Simulation summary

HISS run on Si dangling bond back-bonded to three O atoms near the interface of SiO2 on the polar (0001) and (000-1) faces of 4H-SiC, 4.6 Å into the amorphous SiO2 from interface 1, the Si face, (0001), of 4H-SiC against SiO2, total charge 0, reaction: Si-H + HCl → Si-Cl + H2 (remark: one path at one site in one model; an end point may not be fully relaxed; the products have a lower arrangement; not checked against measurements) finished: relative energy of the final state (zero = neutral passivated site alone + HCl gas) = -0.31 eV
r2SCAN+rVV10 run on a Si dangling bond (backed by two Ge and one O) near the interface of HfO2/SiO2 on Si0.75Ge0.25(001) strained to Si, 0.4 Å into the Si0.75Ge0.25 from interface 4, the lower (001) face of Si0.75Ge0.25 against SiO2, total charge 0, reaction: among the atoms of Si-H + HCl, a step that breaks Si-H, O-H and Hf-Cl and forms Si-Cl and H-H (remark: one path at one site in one model; the products have a lower arrangement; not checked against measurements) finished: relative energy of the final state (zero = neutral passivated site alone + HCl gas) = -0.80 eV